Calculated properties

* calcium cadmium fluoride Ca3CdF8 (No. 65), in the Ca3MgF8 lattice: PBE theoretical energy band gap 5.37 eV
* sodium scandium manganese arsenide NaScMn4As4 (No. 12), biaxially strained by +1% in the (010) plane: PBE theoretical energy band gap 0.00 eV